Simulation summary

- Y-Nb-Al compound YNb2Al4 (I4/mmm), neutral Al on the Nb site, 28-atom supercell, elemental reference states: TPSS (remark: doubtful: it includes the strain energy of another functional's geometry) ΔEf 0.50 eV
- Mg4Te3S (Cm): DFT-PBEsol bulk elastic modulus 39 GPa
- Ta-Cr compound Ta4Cr3 (P6/mmm), neutral Cr-site vacancy, in the chromium-rich limit, using a cell of 28 atoms: DFT-PBEsol ΔEf 3.63 eV
- Bi2InAlSc8N4 (Imm2): DFT-r2SCAN density of states within about 0.4 eV of the Fermi energy 0.459 states/eV per atom, energy of mixing ΔE_mix (reference states: Sc4InBiN2 and Sc4AlBiN2, both in space group P-6m2) 1.227 meV per atom
- NaFeO6I (P312), (11-20) surface, 5.0 Å film: DFT-PBEsol electron affinity (EA) 5.93 eV
- Al3Ga2PAs4 (Imm2): r2SCAN+SOC harmonic mean of the directional hole effective masses 0.257 mₑ
- silver nickelate (AgNiO2), (001) slab, ~7 Å thick, indexed on the ordered crystal's axes, outermost Ag replaced by Na: DFT-PBEsol magnetic moment 0.08 μ_B/atom
- lanthanum palladium gold antimonide (La2Pd4AuSb3) (P-4m2), neutral Au interstitial, cell size N_atoms = 30: DFT-HSE06 density of states within about 0.4 eV of the Fermi energy 0.321 states/eV per atom
- Mn4As6S3 (R3m), Si substituting for As (site 2 of 4), 1 in 12: DFT-r2SCAN unit-cell parameter a 6.756 Å, unit-cell edge length c 16.46 Å, average of the 4 shortest interatomic distances from the doping site 2.339 Å, change in cell volume per atom -1.093 %
- strontium rhodium arsenide (SrRhAs) (P213), (001) facet, 9.7 Å thick: DFT (LDA) (remark: doubtful: it includes the strain energy of another functional's geometry) surface formation energy 1.13 J m⁻²
- Ta-Rh-In compound Ta2Rh2In, (001) slab, film thickness ~8 Å, plane indexed on the ordered lattice: DFT-r2SCAN work function Φ 4.59 eV
- γ-calcium sulfate (P6422), Na atom occupying a Ca lattice site, 1 out of 6: DFT-r2SCAN cell spin magnetic moment 1 Bohr magnetons, largest local magnetic moment (spin contribution) 0.071 Bohr magnetons
- thallium palladium fluoride (TlPdF3) (Pm-3m): OFR2 density of states within about 0.4 eV of the Fermi energy 0.275 states/eV per atom
- Ir4CuAl5 (P4/mmm), (110) surface, 8.4 Å film: vdW-DF-C09 (remark: doubtful: it includes the strain energy of another functional's geometry) surface formation energy 2.31 J m⁻²
- Sc-Rh-Au-Cu compound Sc4Rh2AuCu (R-3m), (10-10) facet, 4.0 Å thick: DFT-HSE06 calculated Eg 0.00 eV
- uranium dibismuthide (UBi2) (P4/nmm), (100) facet, 11.0 Å thick: EV93 (remark: not the ground state) work function Φ 3.47 eV
- Sc3S2 (R-3c), (0001) surface, 5.8 Å film: r2SCAN+D3(BJ) calculated Eg 0.00 eV
- BiMnSe2I (C2/m): r2SCAN0 (remark: not the ground state) calculated largest Eg near the Fermi energy 2.741 eV, calculated highest occupied to lowest unoccupied eigenvalue gap 2.741 eV, largest local magnetic moment (spin contribution) 4.696 Bohr magnetons
- Zr-Nb-Mo compound ZrNb2Mo2, (001) slab, ~9 Å thick, indexed on the ordered crystal's axes, outermost Mo replaced by Ta: DFT-PBEsol mean nearest-neighbour (NN) spacing 2.733 Å, thickness between the outermost atoms 7.084 Å, dNN between a substituted site and the rest of the film 2.695 Å
- PtGaAlIn6O8 (F-43m): DFT (LDA) calculated Eg 0.88 eV
- Ta-Mo compound TaMo6 (R-3m), (0001) facet, 19.1 Å thick: DFT-PBEsol surface formation energy 3.55 J m⁻²
- cadmium hafnium fluoride (CdHfF6) (Fm-3m): HISS+SOC calculated minimum vertical band gap 9.560 eV
- zirconium gold germanide (ZrAuGe2) (P4/nmm), (100) facet, 13.6 Å thick: DFT-r2SCAN density of states within about 0.2 eV of the Fermi energy 0.533 states/eV per atom
- rubidium silanide (RbSiH3) (P21/m), (010) facet, 13.4 Å thick: DFT-HSE06 calculated minimum vertical band gap 3.157 eV
- (10-10)-oriented Sn3Pb3S2Se4 surface (P-3m1), 3.6 Å thick: DFT-r2SCAN surface formation energy 0.42 J m⁻²
- manganese gold nitride (Mn2AuN) (R-3m): HISS largest local magnetic moment (spin contribution) 3.587 Bohr magnetons
- AuI (Cmme), Cl substituting for I, 1 in 16: AK13 calculated largest Eg near the Fermi energy 1.810 eV, calculated highest occupied to lowest unoccupied eigenvalue gap 1.810 eV
- Fe2Ag2Sr3O5S2 (I4/mmm): WC (remark: not the ground state) density of states within about 0.4 eV of the Fermi energy 0.271 states/eV per atom, spin polarization ratio near the Fermi energy -24.06 %, largest local magnetic moment (spin contribution) 3.442 Bohr magnetons
- Co-Al compound CoAl3 (P-1), neutral Al-site vacancy (site 5 of 7), in the cobalt-rich limit, using a cell of 32 atoms: PET-OMat-S (machine-learned potential) ΔEf 0.55 eV
- radium yttrium molybdenum oxide (Ra2YMoO6) (Fm-3m), neutral O-site vacancy, 30-atom supercell, elemental reference states: DFT-HSE06 (remark: doubtful: it includes the strain energy of another functional's geometry) ΔEf 6.03 eV
- Ti5Fe4Ga (P4/mmm), (101) surface, 5.7 Å film: DFT-r2SCAN density of states within about 0.2 eV of the Fermi energy 0.835 states/eV per atom
- yttrium gold selenide (Y6AuSe5) (C2/m): DFT-HSE06 density of states within about 0.4 eV of the Fermi energy 0.305 states/eV per atom